Simulation summary

MgSiO₃ with an amorphous structure, reaction Mg-O + H2 → Mg-H + H-O of one molecule with one Mg-O bond, reacting Mg–O bond of 1.91 Å, one selected for a low-lying TS, attacked Mg 5-fold coordinated by O, leaving O with 1 Si and 2 Mg neighbours at 88° and 170° to the bond, product state by r²SCAN+rVV10 (remark: a learned potential made the glass; other bonds change too; the attacked bond doesn't fully break) -> Bader charge on the attacked Mg atom 1.69 e, net Bader charge on the departing O -1.51 e, partial charge (Bader) on the attacking H of the molecule -0.74 e, Bader charge of the transferred hydrogen 0.65 e